First-principles data

Crystal  Symmetry  Case  Theory  Work function [eV]  experimental value
hcp Ru(10-10) surface  P6$_{3}$/mmc, No. 194  d$_{slab}$ = 14.0 Å  PBE  4.79  work function 4.6 eV (single crystal, (10-10) face, recommended from several methods)